Computed values

r2SCAN gives hexagonal Co3N (-0.8% biaxial strain in the (10-10) plane) (remark: doubtful) an atomic volume of 9.4 Å³/atom.

PET-OMat-S (machine-learned potential) predicts that CdMn3Se2Te2 (R3m) (at 1 GPa) (remark: not the ground state) has an atomic volume of 29.2 Å³/atom.